DFT results

compound  symmetry  case  functional  result
C3 Hf1 V1 W1  #156  (11-20) surface, film thickness 9.4 Å  GGA-PBEsol  E<sub>vac</sub> − E<sub>F</sub> 4.2 eV
F3 Ge1 Tl1  -  Cd on the Tl site in a sheet, substituted fraction x = 1/4  GGA-PBEsol  total magnetization of the cell 1 Bohr magnetons; maximum site-projected spin moment 0.267 Bohr magnetons